Compound & Symmetry & Case & Method & Result \\
\hline
Nb$_{2}$RuAl$_{3}$ & - & (10$\bar{1}$0) surface slab, thickness ≈ 13 Å, indices referred to the ordered cell, Ge substituted for the outermost Al & DFT-HSE06 & density of states within about 0.2 eV of the Fermi level 0.469 states/eV per atom \\
V4SbSe8 & F-43m & (001) surface, 10.2 Å film & DFT-r2SCAN & density of states within about 0.2 eV of the Fermi level 0.342 states/eV per atom; spin polarisation near the Fermi level 66.87 %; largest spin moment on one atom 2.007 μB \\